Computed values

r2SCAN gives Fe5Co2 (R-3m) a states at the Fermi level of 0.29 per eV per atom.

r2SCAN predicts that LaPt2Al9 (I41/amd) has a width of hyperbolic range of 0.00 eV and a mean interband ε2 from 800 to 2500 nm of 62.

r2SCAN predicts that FeRhPtCu (F-43m) has a colour CIELAB (L*) of 85, a colour CIELAB (a*) of -2, a colour CIELAB (b*) of 3 and a colour CIELAB (C*) of 4.

r2SCAN gives ScHf3Ni4 (Pm) an elastic constant (C46) of 1.9 GPa.

r2SCAN+rVV10 predicts that C18H13ClN2O (P-1) has a calculated band gap of 1.53 eV.

r2SCAN gives RbLi3Zn4F12 (Im-3) a r2SCAN gap without the coupling of 4.97 eV.

r2SCAN+rVV10 predicts that LaY2Te3 (P-3m1) has a volume of 30.4 Å³ per atom.

r2SCAN predicts that Sr3In9Ga2 (Immm) has a mean Bader charge (Sr) of 1.35 e, a mean Bader charge (In) of -0.37 e and a mean Bader charge (Ga) of -0.38 e.

r2SCAN+rVV10 predicts that NaTl3Np3S8 (R-3m) has a nearest neighbours (Np–S) of 2.68 Å, a nearest neighbours (Na–S) of 2.85 Å and a nearest neighbours (Tl–S) of 3.17 Å.

r2SCAN predicts that CaAlGe2 (P-3m1) has a states at the Fermi level per eV per atom of its element (Ca 3d) of 0.082, a states at the Fermi level per eV per atom of its element (Al 3p) of 0.027, a states at the Fermi level per eV per atom of its element (Ge 4s) of 0.016 and a states at the Fermi level per eV per atom of its element (Ge 4p) of 0.049.

r2SCAN gives Y20Sn12C (P2/m) a mean Bader charge (Y) of 1.45 e, a mean Bader charge (Sn) of -2.19 e and a mean Bader charge (C) of -2.55 e.

r2SCAN predicts that Y2AuZn (P4/mmm) (remark: metallic, and in good metals electrons carry most of the heat) has a bulk over shear modulus of 2.11, a longitudinal sound speed of 4.05 km/s, a transverse sound speed of 2.18 km/s, a mean sound speed of 2.44 km/s, a Debye temperature of 256 K and a minimum lattice thermal conductivity of 0.58 W/(m K).